Calculated properties

At the HISS level, a (010)-oriented film of CaPb2Te3 (~10 Å thick) shows a theoretical energy gap of 1.61 eV.